Computed values

Ni9Fe2Ta [P4/mmm], neutral missing iron atom (VFe), 48-atom cell, from the pure elements by r²SCAN => defect formation energy 1.67 eV
Si7GeSn6 [Imm2], neutral missing tin atom (VSn) (site 5 of 6), 28-atom cell, from the pure elements by PBEsol (remark: doubtful: a reported test of magnetic order or of stability may not show what is said of it) => defect formation energy 1.32 eV
FeMn5Ge3 [P6_3/mcm], neutral missing germanium atom (VGe), 36-atom cell, from the pure elements by SCAN+rVV10 (remark: doubtful: it includes the strain energy of another functional's geometry) => defect formation energy 1.23 eV
ordered Hf0.25Zr0.75O2 [C222], neutral missing zirconium atom (VZr) (site 1 of 2), 36-atom cell, from the pure elements by r2SCAN+D3(BJ) (remark: doubtful: it includes the strain energy of another functional's geometry) => defect formation energy 18.73 eV
Ti3CAsN [P-3m1], neutral missing carbon atom (VC), 48-atom cell, from the pure elements by MACE-MPA-0 (machine-learned potential) => defect formation energy 2.11 eV
ordered In0.25Ga0.75As0.25Sb0.75 [Cm], neutral missing antimony atom (VSb) (next to 5 Ga and 2 Sb), 32-atom cell, from the pure elements by r2SCAN+SOC (remark: doubtful: it includes the strain energy of another functional's geometry) => defect formation energy 0.33 eV
AlMg4Ca5 [P4/mmm], neutral calcium antisite on the aluminum site (CaAl), 40-atom cell, from the pure elements by LDA (remark: doubtful: it includes the strain energy of another functional's geometry) => defect formation energy 0.44 eV
InGaAl4As6 [P3m1], neutral As-on-Ga antisite, 48-atom cell, from the pure elements by r²SCAN => defect formation energy 2.15 eV
GaIn5As3Sb3 [Cm], neutral missing indium atom (VIn) (site 4 of 5), 36-atom cell, from the pure elements by PET-MAD-S 1.6 (machine-learned potential) => defect formation energy 2.97 eV
La3AgN [Cmcm], neutral N interstitial, 30-atom cell, from the pure elements by PBEsol => defect formation energy -1.88 eV
Sc3Cd2InO8 [Cm], neutral O vacancy (site 8 of 8), 28-atom cell, from the pure elements by PBEsol => defect formation energy 2.66 eV
Al7P2As3Sb2 [R3m], neutral missing aluminum atom (VAl) (site 4 of 7), 56-atom cell, from the pure elements by PBEsol (remark: doubtful) => defect formation energy 3.64 eV